[Ag(C3H4N2)(H2O)3]+ (solvent: water), roughly tetrahedral, singlet, ligand bound by 1 ring N, protonated at ring N; ligand, in any protonation state: pyrazole by B3LYP-D4/C-PCM with no outer waters → bond length from Ag to the ligand's ring N 2.179 Å, shortest bond length from Ag to water 2.463 Å, longest bond length from Ag to water 2.488 Å
aqueous [Ag(C6H5N3)(H2O)3]⁺, roughly tetrahedral, singlet, ligand bound by 1 ring N, protonated at ring N; ligand, in any protonation state: benzotriazole by B3LYP-D4/C-PCM with no outer waters (remark: a structure keeps a stray imaginary mode) → bond length from Ag to the ligand's ring N 2.210 Å, shortest bond length from Ag to water 2.357 Å, longest bond length from Ag to water 2.779 Å
aqueous [Ag(C3H4N2)(OH)], linear, singlet, ligand bound by 1 ring N, protonated at ring N; ligand, in any protonation state: pyrazole by B3LYP-D4/C-PCM with no outer waters → bond length from Ag to the ligand's ring N 2.099 Å, bond length from Ag to hydroxide 2.067 Å